Simulation summary

Task: estimate the harmonic transition-state theory on rev-vdW-DF2 result for *SiH2F2 → *SiHF2 + *H over Rh(111) (remark: this method missed its lab check on barriers; it probably has a faster way to split; no saddle was found on the path; a reactant or product has no intact minimum).
Answer: log10 kb (s⁻¹ per site, unit coverages) at 300 °C 1.4

Q: What does harmonic transition-state theory on rev-vdW-DF2 give for the reaction Ru(Me-amd)(CO)2* → Ru(Me-amd)(CO)* + CO* on Ru(10-11) (Me-amd: N,N'-dimethylacetamidinate) (remark: this method missed its lab check on barriers; close to its periodic image, so may depend on the cell's size)?
A: The log10 kb (s⁻¹ per site, unit coverages) at 300 °C is 7.8.